Simulation summary

Crystal  System  Functional  Remark  Result
bare, unpassivated NiSi(010) (space group No. 62, Pnma setting, b shortest)  Ge atom (bonded to 3 H, and to 2 Ni of the surface) of intact adsorbed GeH4, surface concentration Γ = 0.89 nm⁻²  r²SCAN ΔSCF on r²SCAN+rVV10 geometries  its lab check passed, but had no case like this; the thin slab distorts; the surface is metastable, as it has a lower form; partly dissociated, with a bond stretched by over 18%; a 3p hole stands in for the 3d one; at best metastable, as a reacted form is lower  core-level Ge 3d5/2 binding energy (from the Fermi level, calibrated to one measured line) 29.87 eV
ZrO2:Sc (Pca2₁, 6.25% cation-site substitution, 1.56% of O sites vacant for charge balance)  ε_biax = +3%, (001) film, one Zr30Sc2O63 SQS, monodomain, axes: 1 long, 3 along P (P = 0 in fluorite)  r²SCAN+rVV10  not checked against measurements  piezoelectric constant e33 -2.36 C/m²; piezoelectric constant e31 -3.58 C/m²; piezoelectric constant e32 -2.30 C/m²; piezoelectric constant e15 -0.67 C/m²; piezoelectric constant e24 0.41 C/m²
a-Si3N4 surface bearing 4.3 NH2 groups and 4.3 NH groups per nm²  reaction N-H* + Ru(EtCp)2 → N-Ru(EtCp)* + EtCpH (Ru(EtCp)2 = bis(ethylcyclopentadienyl)ruthenium) at a full inhibitor layer of 1,2,4-triazole (bound by triazole + NH2* → C2H2N3* + NH3; 3.4 per nm²), A = 1.16 nm², P = 10 Pa  transition-state theory on rev-vdW-DF2//r²SCAN+rVV10  not checked against measurements; its edge-sharing tetrahedra may be unusually reactive; one patch of a glass that a learned potential made; the slab has a lower form; with estimated vibrations  Arrhenius activation energy of the reaction from the adsorbed state (250 °C) 3.07 eV; log10 of the rate constant of the reaction from the adsorbed state in s⁻¹ (250 °C) -16.7; log10 of the reverse rate constant in s⁻¹ (250 °C) 2.8; Arrhenius activation energy of desorption of the gaseous product (250 °C) 0.70 eV; log10 of the rate constant of desorption of the gaseous product in s⁻¹ (250 °C) 11.7; log10 of the reaction probability per collision (250 °C) -28.3
a-InGaZnO4 obtained at a quenching rate of 3 K ps⁻¹  O atom (neighbours Ga at 1.81 Å (which has 4 O), Ga at 1.85 Å (4 O), Zn at 1.95 Å (4 O)), quenched, defect-free, sample ID 4, 1 eV broadening applied, energy calibrant: measured ZnO peak  r²SCAN with half a core hole  such values missed their lab check; a learned potential made the glass  onset of the O K-edge absorption (where the cross-section reaches 0.25 Mb) 532.57 eV; centroid of the O K-edge absorption (over 528 to 548 eV) 539.46 eV; peak energy of the O K-edge absorption (1st of 3 peaks) 534.2 eV; peak energy of the O K-edge absorption (2nd of 3 peaks) 538.0 eV; peak energy of the O K-edge absorption (3rd of 3 peaks) 541.7 eV
N replacing O, plus added H, near the interface of an amorphous HfO2 layer on amorphous InGaZn4O7  2.7 Å deep in a-InGaZn4O7, measured from interface 1  HISS  one site in one model; includes a wider rearrangement of the stack; the passivant doesn't stay bonded at the defect; not checked against measurements  passivation reaction energy (negative if exothermic) exchanging atoms with H2 molecules (Fermi level at mid-gap of amorphous InGaZn4O7) -2.07 eV
Mg + Cr system (two neutral atoms in free space)  most stable electronic state found, E = 0 for the dissociated atoms  scalar-relativistic Hartree-Fock  not checked against measurements  interaction energy (0.45 Å apart) 833.9 eV; interaction energy (0.5 Å apart) 610.7 eV; interaction energy (0.6 Å apart) 356.2 eV; interaction energy (0.7 Å apart) 228.9 eV; interaction energy (0.8 Å apart) 154.5 eV; interaction energy (0.9 Å apart) 102.3 eV
cubic In2O3  substitutional molybdenum impurity at the indium site (Mo(In)), substitutional on Wyckoff letter d (multiplicity 24), surrounded by 6 oxygen atoms averaging 2.19 Å away  DD-RSH-CAM  a lower state may be missing  zero phonon line (hole capture at charge +2) 2.19 eV; relaxation energy (hole capture at charge +2) 1.03 eV; mean phonon energy (hole capture at charge +2) 75 meV; lower bound on the Huang Rhys factor (hole capture at charge +2) 13.6; classical barrier to nonradiative capture (hole capture at charge +2) 0.33 eV; emission peak if radiative (hole capture at charge +2) 1.17 eV
SiBr2CH3* → CH3* + SiBr2* on Si-terminated tetragonal WSi2(112)  -  r²SCAN+rVV10//rev-vdW-DF2  the same calculation in rev-vdW-DF2 missed its lab check; only an estimate, as no saddle converged  activation barrier from the adsorbed reactant 1.05 eV